At the DFT-LDA level, TiMo2S4Te2 (space group P3m1) shows an average DOS within approximately ±0.2 eV of the Fermi level of 0.388 states/eV per atom.
At the mBEEF level, SbGa₃P₄ (space group No. 156) shows an average DOS within approximately ±0.2 eV of the Fermi level of 0.246 states/eV per atom.